With r2SCAN meta-GGA, we obtain for CuS in C2/m, monoclinic an enthalpy of formation of -0.22 eV per atom. Measurements on CuS (hexagonal, P63/mmc) find a formation enthalpy of -53 kJ/mol.